DFT results

Within PBE0-D3(BJ)//ωB97X-D3(BJ) (ωB97X-V for some structures), the gas-phase oxidative addition MoCp(CO)(NO) + SiH2Cl2 → MoH(SiHCl2)Cp(CO)(NO) (remark: the same calculation in ωB97M-V missed its lab check on transition metals' reaction enthalpies; the bond is only partly broken in the product) is found to have a 298 K reaction enthalpy of -183.0 kJ mol⁻¹.
an otherwise bare InP(110) slab with adsorbed methanol (non-dissociative adsorption, θ = 0.68 nm⁻²) was studied in rev-vdW-DF2//r2SCAN+rVV10 (remark: the same calculation in r2SCAN+rVV10 missed its lab check), where its ΔE_ads (negative means binding) equals -0.87 eV.